Calculated properties

According to HSE06@PBE, the (110) surface of AlSb (F-43m) (15.4 Å film) has an ionization potential of 5.13 eV. Experiment gives the (110) surface of AlSb (F-43m) an ionisation energy of 5.15 eV (single crystal, (110) face, photoelectric threshold).
According to DFT (PBE), HfZr₂NbN₄(112̄0) surface (P6̄m2) (4.6 Å film) has a density of states within about 0.2 eV of the Fermi energy of 0.746 states/eV per atom.
According to SCAN, the neutral Cu vacancy (next to 12 Cu) in Cu₇Ni (Fm3̄m) (32-atom cell) has a density of states within about 0.4 eV of the Fermi energy of 0.366 states/eV per atom.
At the r2SCAN+D3(BJ) level, ordered GeSe₀.₅S₁.₅ (Cm) (remark: doubtful: it includes the strain energy of another functional's geometry) shows a ΔE_mix vs. Ibam GeSe₂ and Ibam GeS₂ of 2.466 meV atom⁻¹.
At the optB88-vdW level, nickel monoaluminide (P4/mmm) (under -1% of biaxial strain in the (001) plane) shows a density of states within about 0.4 eV of the Fermi energy of 0.429 states/eV per atom.
According to HSE06@PBE, a sheet of Ge2SeTe (P21/m) (2 layers) (remark: doubtful: the cells may differ in a second way, such as a distortion that only some of them made, so their differences needn't come from the stated change) has a calculated minimum direct band gap of 0.733 eV.
At the DFT (r2SCAN) level, GdYSb₂ (R3̄m) shows a density of states within about 0.4 eV of the Fermi energy of 0.121 states/eV per atom, a spin polarization near the Fermi level of 11.08 % and a maximum local spin moment of 7.069 μB.
According to PBEsol+D3(BJ), rutile germanium dioxide(100) surface (6.7 Å film) has a calculated band gap Eg of 2.15 eV. Experimentally, bulk GeO2 (rutile, P42/mnm) has a band gap of 4.68 eV.
According to DFT (LDA), the neutral W vacancy in TaWN₂ (Imm2) (32-atom cell) has a density of states within about 0.4 eV of the Fermi energy of 0.227 states/eV per atom.
At the DFT (PBE) level, Li₂TaNbO₆(010) surface (Amm2) (10.0 Å film) shows a calculated minimum direct band gap of 2.991 eV.
According to rev-vdW-DF2, CsLi₂AuS₂ (C2/m) has a hole conductivity effective mass (directional harmonic mean) of 1.579 m_0.
According to r2SCAN+D4, corundum-type lutetium sulfide(0001) surface (9.0 Å film) has a CBM depth below vacuum of 4.59 eV.
At the r2SCAN+rVV10 level, WAsI (Pm) (remark: doubtful: it includes the strain energy of another functional's geometry) shows a formation energy of 0.15 eV atom⁻¹.
According to PBE+U, CdCo2Sb2P6O24 (R-3) has a net magnetization of 0.23 μ_B/atom.
According to DFT (PBEsol), Sc₄InGa₃N₈ (P2/m) (remark: doubtful) has an average ε∞ of 10.94.
According to DFT (LDA), a freestanding sheet of CrPtSe₄ has a net magnetization of 0.38 μ_B/atom.
According to DFT (PBEsol), tungsten phosphide(110) surface (I4₁md) (6.8 Å film) has a surface formation energy of 2.13 J/m2.
At the DFT (r2SCAN) level, CsSbWO6 (Imma) shows an average volume per atom of 15.2 A^3/atom.
At the PET-OMat-S (machine-learned potential) level, Pb₄SnSe₅(110) surface (I4/mmm) (9.1 Å film) shows a surface formation energy of 0.20 J/m2.
At the DFT (PBE) level, the (11-20) surface of MnZnOS (P3m1) (7.3 Å film) shows a net magnetization of 1.25 μ_B/atom.
According to DFT (r2SCAN), a (010) thin film of titanium monosilicide (about 8 Å thick, with Ta for the outermost Ti) has a density of states within about 0.2 eV of the Fermi energy of 0.610 states/eV per atom.
At the DFT (r2SCAN) level, the (110) surface of HfZrNbN3 (I4mm) (8.9 Å film) shows a calculated band gap Eg of 0.00 eV.
At the DFT (PBE) level, KFe2As2 (I4/mmm) shows a formation energy of -0.29 eV atom⁻¹.
According to DFT (PBEsol), a neutral C vacancy (site 3 of 6) in ZrSiC2 (P3m1) (36-atom cell) (remark: doubtful: the moment doesn't fit the electron count, so bands are partly filled on this k-mesh) has a total spin magnetic moment of the cell of 0.875 μB and a maximum local spin moment of 0.162 μB.
According to rev-vdW-DF2, Mo-site Bi (next to 6 Te) in ordered MoSe₀.₅Te₁.₅ (P3m1) (under -2.25% of biaxial strain in the (0001) plane, 1 in 8) has a calculated E_LUMO − E_HOMO of 0.000 eV.
At the DFT (LDA) level, P-site Se in TiPI (P3m1) (1 in 9) (remark: doubtful: the run may have ended in a false, metastable or unconverged electronic or spin state) shows a total spin magnetic moment of the cell of 0.012 μB and a maximum local spin moment of 0.003 μB.
At the r2SCAN+D4 level, theta-alumina(001) surface (16.4 Å film) shows an ionization potential of 6.90 eV.
At the r2SCAN+rVV10 level, a sheet of W2Te3S (Cm) (1 layer) shows a calculated band gap Eg of 1.22 eV.
At the DFT (LDA) level, Zr₄C₃N(112̄0) surface (R3̄m) (5.0 Å film) (remark: doubtful: it includes the strain energy of another functional's geometry) shows a surface formation energy of 3.72 J/m2.
According to DFT (PBEsol), the neutral Rh vacancy in NdRh₂Si₂ (I4/mmm) (25-atom cell) has a density of states within about 0.4 eV of the Fermi energy of 0.483 states/eV per atom.
According to DFT (PBEsol), MoSn₂ (P6₂22) has a formation energy of 0.08 eV atom⁻¹.
At the PET-MAD-S 1.6 (machine-learned potential) level, Cu₃Zn₂Pd (P3̄m1) shows a formation energy of -0.21 eV atom⁻¹.